First-principles data

an isolated pair of neutral V and Tc atoms (lowest electronic state found, spin-unrestricted) was studied in scalar-relativistic MP2 (remark: less sure, as one determinant describes the pair poorly; unlike r2SCAN's), where its difference between the numbers of majority- and minority-spin electrons at 1.4 Å equals 2. Within HSE06 ΔSCF on r2SCAN geometries, a P–O defect pair (P_Si–O_i) in quartz (SiO2) (#154) (charge -1, atom: Si with 5 O at 1.67 to 1.84 Å and 1 P at 2.61 Å, 1.8 Å from the defect) (remark: such values missed their lab check; the frozen core may make Si's shifts 10 to 20% too large) is found to have a binding-energy shift of the Si 2p photoemission peak from its position in the defect-free material of -1.50 eV. Within optB88-vdW//r2SCAN+rVV10, the reaction PhCOOH → C7H5O2* + H* (by O-H scission, with the H going to the surface's N; PhCOOH = benzoic acid) on clean (100) surface of TiN (surface cell area 1.16 nm²) (remark: r2SCAN+rVV10 missed its lab check on barriers; a structure isn't fully relaxed; the path was followed in a higher electronic state) is found to have an activation energy Ea referenced to the adsorbed state of 0.25 eV and an apparent barrier (transition state vs. separated reactants) of -1.41 eV. H_O in a-InGaO (In:Ga = 3:1) (q = -1, H–In = 1.70 and 2.03 Å, nearest O at 2.30 Å from H) was studied in r²SCAN (remark: a learned potential made the glass; this method's wavenumbers just missed their lab check), where its ω_max of H (harmonic) equals 1898 cm^-1 and its net Bader charge of H equals -0.37 e. a regular As-As bond with added F near the interface of Al2O3 on As-terminated In0.5Ga0.5As(001) (at a depth of 1.2 Å in In0.5Ga0.5As, measured from interface 1 between its upper As-terminated (001) face and Al2O3) was studied in TASK (remark: one site in one model; one charge is only metastable; the passivant doesn't stay bonded at the defect; includes a wider rearrangement of the stack; the same calculation in HSE06 missed its lab check), where its +1/0 trap level above the In0.5Ga0.5As valence band edge equals -0.81 eV and its 0/-1 trap level above the In0.5Ga0.5As valence band edge equals -0.22 eV. Within B2GP-PLYP-D3(BJ)//ωB97X-D3(BJ), the electron-induced heterolysis SnF(NH2) → SnF⁺ + NH2⁻ in the gas phase (remark: not checked against measurements) is found to have a thermodynamic threshold (T = 0 K) of 9.91 eV. A Ga atom (bonded to 4 O; 3.99 Å from the defect) at an O vacancy holding one H (charge +1; as H on metal; the missing O was bonded to 1 In, 1 Ga and 1 Zn; nearest metals Ga at 1.8 Å, Zn at 2.1 Å, In at 2.4 Å, Zn at 3.0 Å and Ga at 3.5 Å) in amorphous InGaZnO4 was studied in r²SCAN (remark: not checked against measurements; a learned potential made the glass; includes a lasting rearrangement of the glass; without the cell's charged background, about 0.2 eV higher per unit of positive charge; with the core hole its sign may differ), where its initial-state Ga 1s core-level shift (CLS) from the mean Ga binding energy in the defect-free film equals -0.38 eV and its initial-state Ga 1s core-level binding energy shift relative to the same atom in the defect-free structure equals -0.12 eV. Within r2SCAN+rVV10, Ruddlesden-Popper-type Sr2TiO4 with barium substituting for 4 of the strontium atoms in 4 formula units (most stable ordering identified (P4/nmm), optimized at zero stress) (remark: not checked against measurements) is found to have a fractional contribution of oxygen to the valence band edge of 0.95 and a Ti contribution to the conduction band minimum of 0.96.